DFT results

[rev-vdW-DF2//r2SCAN+rVV10] SiCl4 adsorbed on bare rutile SnO2(110), coverage 0.78 per nm², reacted: split into SiCl3 (on O and Sn) and Cl (on Sn), 1 Si-Cl bond opened (remark: not checked against measurements; depends on the slab's thickness; other products may be lower): reactive adsorption energy from the gas (negative if exothermic) = -2.41 eV
[vdW-DF2] SiBr4 on the bare tungsten (110) surface, coverage 0.88 per nm², reacted: split into SiBr (on W) and 3 × Br (on W), 3 Br-Si bonds opened (remark: the same calculation in r2SCAN+rVV10 missed its lab check): reactive adsorption energy from the gas (negative if exothermic) = -4.68 eV
[rev-vdW-DF2] SF6 adsorbed on bare θ-TaN(0001), ending in Ta, coverage 1.12 per nm², reacted: split into SF (on Ta) and 5 × F (on Ta), 5 S-F bonds opened (remark: the same calculation in r2SCAN+rVV10 missed its lab check; the surface is metastable, as it has a lower form; other products may be lower): reactive adsorption energy from the gas (negative if exothermic) = -16.74 eV
[HSE06-D3//r2SCAN+rVV10] Cl2 on the bare p(2×2)-reconstructed Ge(100) surface with buckled dimers, coverage 0.78 per nm², reacted: split into 2 × Cl (on Ge), 1 Cl-Cl bond opened (remark: the same calculation in r2SCAN+rVV10 missed its lab check): reactive adsorption energy from the gas (negative if exothermic) = -4.51 eV
[rev-vdW-DF2] trisilylamine adsorbed on bare C54-TiSi2(001), coverage 0.64 per nm², reacted: split into Si3NH8 (on Si and Ti) and H (on Si and Ti), 1 Si-H bond opened (remark: not checked against measurements; the thin slab distorts; the surface is metastable, as it has a lower form; other products may be lower): reactive adsorption energy from the gas (negative if exothermic) = -2.08 eV
[rev-vdW-DF2] SiCl4(ads) on bare β-phase Mo2N(001), coverage 0.69 per nm², reacted: split into SiCl2 (on Mo) and 2 × Cl (on Mo), 2 Si-Cl bonds opened (remark: the same calculation in r2SCAN+rVV10 missed its lab check; the surface is metastable, as it has a lower form; other products may be lower): reactive adsorption energy from the gas (negative if exothermic) = -4.34 eV
[HSE06-D3//r2SCAN+rVV10] AlHMe2 adsorbed on fluorinated monoclinic HfO2(-111), with 18.3 F per nm², coverage 0.76 per nm², reacted: split into AlCH3 (on F) and CH4 (unbound), 1 Al-H and 1 Al-C bonds opened and 1 C-H bond formed (remark: not checked against measurements; counts from the monomer, though the vapour can be largely dimers; the surface is metastable, as it has a lower form; other products may be lower): reactive adsorption energy from the gas (negative if exothermic) = -2.03 eV
[HSE06-D3//r2SCAN+rVV10] CO2 on an amorphous SiO2 surface with an Si-CH3 density of 4.1 nm⁻², coverage 0.69 per nm², reacted: C2H3O2 (with CH3 from the surface, on Si) (remark: not checked against measurements; one small patch, and a learned potential made the glass; other products may be lower): reactive adsorption energy from the gas (negative if exothermic) = -0.80 eV
[rev-vdW-DF2] HCl on the bare molybdenum (110) surface, coverage 0.89 per nm², reacted: split into Cl (on Mo) and H (on Mo), 1 Cl-H bond opened (remark: the same calculation in r2SCAN+rVV10 missed its lab check; other products may be lower): reactive adsorption energy from the gas (negative if exothermic) = -2.85 eV
[rev-vdW-DF2] CH2 on the bare iridium (111) surface, coverage 0.98 per nm², reacted: split into CH (on Ir) and H (on Ir), 1 C-H bond opened (remark: the same calculation in r2SCAN+rVV10 missed its lab check; other products may be lower): reactive adsorption energy from the gas (negative if exothermic) = -5.00 eV
[rev-vdW-DF2//r2SCAN+rVV10] SiHCl3 on the bare p(2×2)-reconstructed Si(100) surface with buckled dimers, coverage 0.85 per nm², reacted: split into SiHCl2 (on Si) and Cl (on Si), 1 Si-Cl bond opened (remark: the same calculation in r2SCAN+rVV10 missed its lab check; other products may be lower): reactive adsorption energy from the gas (negative if exothermic) = -2.30 eV
[RPBE-D3//r2SCAN+rVV10] ClF3/m-ZrO2(-111) (clean surface), coverage 0.75 per nm², reacted: split into FCl (on O and Zr) and 2 × F (on Zr), 2 Cl-F bonds opened (remark: not checked against measurements; other products may be lower): reactive adsorption energy from the gas (negative if exothermic) = -3.48 eV